Calculated properties

Compound; Space group; System; Method; Remark; Result
scandium trialuminide; Pm3̄m; Si randomly substituted for Al, c = 12.0/100 per lattice site, or 16% relative to Al sites only; GGA-PBEsol; -; density of states at the Fermi level 0.35 states/(eV atom)
bare Co(0001); -; O atom (bonded to H and O) of intact adsorbed H2O2, coverage 1.19 per nm²; r²SCAN ΔSCF on r²SCAN+rVV10 geometries; at best metastable, as a reacted form is lower; core-level O 1s binding energy (from the Fermi level, calibrated to one measured line) 531.58 eV
a-In-Ga-O (cation ratio In:Ga = 3:1); -; "O atom (bonded to 2 In and 2 Ga; 2.92 Å from the defect) at an O vacancy (charge 0; the missing O was bonded to 3 In; nearest metals In at 1.6 Å, In at 2.2 Å, In at 2.6 Å, In at 2.8 Å and Ga at 3.0 Å)"; r²SCAN; "such values missed their lab check; a learned potential made the glass"; "quadrupole coupling C_Q of ¹⁷O 3.29 MHz; field-gradient asymmetry η 0.35"
N2 adsorbed on Ru(0001) precovered with 1.9 (Cp) per nm²; -; 1.59 nm² cell; rev-vdW-DF2; -; "shortest bond from adsorbate N to surface Ru 1.93 Å; N-N bond length within the adsorbate 1.13 Å"
bare Cu(111); -; "W atom (in Cl3W; bonded to 3 Cl, and to 4 Cu of the surface) of the adsorbed product of the step WCl4* → WCl3* + Cl* (earlier: WCl5 dissociates at its bond to Cl), coverage 1.14 per nm²"; r²SCAN ΔSCF on r²SCAN+rVV10 geometries; "its lab check passed, but had no case like this; its calibration, in a metal, may not carry over; the product may have lower forms; about the mean of a spin-split line; less sure for a transition metal in a compound"; core-level W 4f7/2 binding energy (from the Fermi level, calibrated to one measured line) 32.08 eV
4H-carborundum; -; pair made of a substitutional vanadium impurity at the Si site and a Si antisite on the C site, 4H polytype, charge +2, spin 1/2, on the hexagonal site of C and the hexagonal site of Si, about Cs symmetry, nucleus: C with 4 Si at 1.86 to 1.89 Å, 4.03 Å from the atom with the most spin; HSE; -; "principal ¹³C hyperfine value (smallest in size) 4.04 MHz; principal ¹³C hyperfine value (middle in size) 4.17 MHz; principal ¹³C hyperfine value (largest in size) 6.83 MHz; core-polarization part of the isotropic ¹³C hyperfine coupling -0.71 MHz"
neighbouring Co_W + O_Se defect pair in a free-standing 2H-WSe₂ monolayer; -; -; r²SCAN+rVV10; not checked against measurements; binding energy (positive if they attract) (between neutral defects) 0.25 eV
γ-InSe (R3m) with Br on 2% of the Se sites (3.4×10²⁰ cm⁻³); -; bulk layered crystal, periodic array of neutral dopants, site beside 3 In (in its layer's upper half, along z), at the undoped r2SCAN+rVV10 lattice, site symmetry 3m, no spin-orbit coupling; TASK on r²SCAN+rVV10 geometries; "the same calculation in HSE06 missed its lab check; another form is close in energy, and other methods may prefer it"; "optical effective mass along c (undoped host with as many electrons in rigid bands) 0.358 m_e; optical effective mass perpendicular to c (undoped host with as many electrons in rigid bands) 0.364 m_e"
cleavage reaction N₂H₄(a) → 2 NH₂(a) on the PF₃-covered Ir(111) facet (2.9 PF₃ per square nanometre); -; slab area 1.03 × 10⁻¹⁴ cm² per cell; harmonic transition-state theory on rev-vdW-DF2; "this method missed its lab check on clean surfaces' barriers; the barrier may be too low, as DFT didn't follow the whole path"; "log10 of the forward rate constant in s⁻¹ (200 °C) 10.3; log10 of the forward rate constant in s⁻¹ (300 °C) 10.8; log10 of the forward rate constant in s⁻¹ (400 °C) 11.1; log10 of the backward rate constant in s⁻¹ (300 °C, per site at unit coverages) 1.9"
gaseous SiF3(NMe2); -; name: (dimethylamino)trifluorosilane; binary-encounter-Bethe (BEB) theory on G0W0 levels//ωB97X-D3(BJ); not checked against measurements; "total electron-impact ionization cross section at 70 eV 12.9 Å²; total electron-impact ionization cross section at 100 eV 13.3 Å²; total electron-impact ionization cross section at 200 eV 11.3 Å²; total electron-impact ionization cross section at 500 eV 7.08 Å²; total electron-impact ionization cross section at 1000 eV 4.40 Å²"
N_O point defect close to the interface of amorphous Al₂O₃ on amorphous InGa₃Zn₂O₈; -; site in the amorphous InGa₃Zn₂O₈ film, 0.2 Å off interface 1, bonds to 1 aluminum, 1 gallium and 1 zinc; HISS; "one site in one model; not converged with the cell's size; the same calculation in HSE06 missed its lab check"; effective correlation energy U (charge 0) 0.52 eV
N-incorporated SiO₂ on Si(001); -; "Si atom (bonded to 1 O at 1.69 Å, 1 N at 1.75 Å and 2 Si at 2.33 to 2.36 Å; bonded to the added O; 1.2 Å into the Si from the interface) at a regular Si-Si bond with added H and OH (charge 0; 1.0 Å into the Si from the interface) in a stack"; HSE06 ΔSCF; "atoms' shifts narrowly missed their lab check; one small model of the interface; the frozen core made Si's shifts 12% too large in test molecules"; core-level Si 2p binding-energy shift (relative to the mean line inside the Si without the defect) 1.51 eV
zinc at the symmetric [001] tilt boundary Σ13 (510) of bcc molybdenum; -; 1.32 solutes per nm² of boundary; RPBE; the same calculation in r2SCAN missed its lab check; segregation energy from its most stable site in bulk Mo (negative if bound) (most stable site) -0.52 eV
In diffusion along the coincidence interface of Rh(111) with O-terminated α-quartz SiO2(0001); -; matched at 13:4 surface cells, rotated by 13.9°, SiO2 strained by -1.5% and -1.5%; GGA-PBEsol; "the same calculation in r2SCAN missed its lab check; an idealized interface; metastable, as the host can rebuild around the defect; may depend on the cell's width"; "activation energy including any defect formation (along [-101]) 2.71 eV; activation energy including any defect formation (along [1-21]) 2.71 eV; activation energy in the easiest direction minus the bulk's -1.06 eV; activation energy in the easiest direction minus the bulk's, plus the segregation energy -2.41 eV"
molybdenum hemicarbide; Pbcn; substitutional La impurity at the Mo site; r²SCAN; -; "Bader charge of La 1.19 e; magnetic moment of La 0 μB; relaxation volume 14.1 Å³; shortest La-C distance 2.37 Å; shortest La-Mo distance 2.90 Å"
TiTaN₂; I4₁/amd; substitutional Bi impurity at the Ta site, ordered alloy; PBEsol on r²SCAN geometries; not checked against measurements; solution energy (against bulk Bi and bulk Ta) 7.34 eV